First-principles data

r2SCAN+rVV10 run on bare cubic TaN(100), distorted, reaction Ru(chd)(CO)3 → RuC9H8O3* (in which its C bonds to the surface's N; Ru(chd)(CO)3 = tricarbonyl(1,3-cyclohexadiene)ruthenium), 1.54 nm² cell (remark: a structure isn't fully relaxed; the ideal slab's distortion is peculiar to this cell) finished: d_C-N (new bond, product state) = 1.43 angstrom